With r2SCAN+rVV10, we obtain for bis(ethylcyclopentadienyl)ruthenium adsorbed on a full inhibitor layer of trimethoxy(propyl)silane (bound by Si(nPr)(OMe)3 → SiC6H15O3* + ½ H2; 1.9 per nm²), less one molecule per cell, on bare Ru(0001) (1.57 nm² cell) a shortest distance from the molecule's H to the surface's Ru of 1.79 Å, a shortest distance from the molecule's Ru to the surface's Ru of 2.51 Å, a height of the precursor's Ru above the undisturbed layer's top heavy atom of -3.2 Å and a net Bader charge of the adsorbed molecule of -0.33 e.